{"compound": "monoclinic InGaZnO4", "space_group": "P2/m", "system": "oxygen–zinc divacancy (V(O)–V(Zn)), Ga and Zn ordered in rows, charge +1, spin 1/2, on the O site with 2 Ga and 2 Zn at a mean 1.99 Å, about C1 symmetry, nucleus: Zn with 4 O at 1.96 to 2.03 Å, 4.41 Å from the atom with the most spin", "method": "DD-PBE0 on HSE06 geometries", "remark": "the isotropic part lacks core polarization", "a_iso(⁶⁷Zn) [MHz]": -2.73, "axial hyperfine parameter b(⁶⁷Zn) (where A∥ = a + 2b) [MHz]": 0.38}
{"compound": "ZnO", "system": "substitutional Mn on the Zn site (Mn(Zn)), charge +2, spin 3/2, about Cs symmetry, nucleus: Zn with 4 O at 1.93 to 2.04 Å, 3.33 Å from the atom with the most spin, mean of 2 alike", "method": "DD-PBE0 on HSE06 geometries", "remark": "the isotropic part lacks core polarization", "a_iso(⁶⁷Zn) [MHz]": 2.31, "axial hyperfine parameter b(⁶⁷Zn) (where A∥ = a + 2b) [MHz]": 0.34}